Calculated properties

SnGeN2 (Ima2) | DFT (LDA) (remark: doubtful: it includes the strain energy of another functional's geometry) | heat of formation -0.16 eV atom⁻¹
Zn3AuMg2 (R-3m) | DFT (PBEsol) | N(E) within ~0.4 eV of E_F 0.251 states/eV per atom
CrCeS3 (Pnma), (010) slab, 3.7-Å-thick slab | MS0 | WF 5.07 eV
InScY6N8 (P2/m) | DD-r²SCANH | theoretical maximum gap around the Fermi energy 1.424 eV | theoretical energy gap between occupied and unoccupied states 1.424 eV